Simulation summary

a bilayer of PtSSe (Se-Pt-S from the bottom) on GaS in AbbA AcB stacking, sites lettered from the bottom, anions in capitals, strained to a common lattice by HSE06-D3(BJ) on r²SCAN+rVV10 geometries (remark: not checked against measurements; sensitive to the layer spacing, which this method didn't relax) -> energy relative to AbbA BaC stacking 107.63 meV per unit cell
an antiparallel bilayer of CdCl2 on GaSe in AbbA AcB stacking, sites lettered from the bottom, anions in capitals, strained to a common lattice by DFT-LDA (remark: not checked against measurements) -> energy relative to AbbA BaC stacking 48.87 meV per unit cell, interlayer spacing between the facing atomic planes 3.677 Å, electrostatic potential step (vacuum above minus below) 10.8 mV